First-principles data

## vanadium diboride (VB2) (R-3m, No. 166), lattice parameters set to CrB2 values
optB88-vdW results
density of electronic states g(E) within roughly 0.2 eV on either side of the Fermi level: 0.172 states/eV per atom

## Mo3 Ni2 W3 (P4mm, No. 99)
HSE06 results
calculated bandgap: 0.00 eV